First-principles data

Q: What does r2SCAN+rVV10 give for a neutral tantalum monovacancy (14-fold site) in CuRu4Ta3 in #47 (32 atoms per supercell, pure elements as reference)?
A: The E_form is 3.15 eV.

Task: estimate the vdW-DF-cx result for a gallium-for-manganese substitution (next to 4 Co and 4 Mn) in AlCoMn2 in #216 (1 out of 16) (remark: doubtful: the moment doesn't fit the electron count, so bands are partly filled on this k-mesh).
Answer: calculated HOMO-LUMO energy gap ΔEHL 0.000 eV

Q: What does r2SCAN+SOC give for a silicon-for-indium substitution (next to 4 As) in AlIn4N2As3 in #8 (1 out of 12)?
A: The density of states within about 0.4 eV of the Fermi energy is 0.096 states/eV per atom.

Task: estimate the r²SCAN result for an aluminum-for-silicon substitution (site 2 of 2) in Nb2ZrSi2C5 in #156 (1 out of 8).
Answer: ΔE_sub -0.14 eV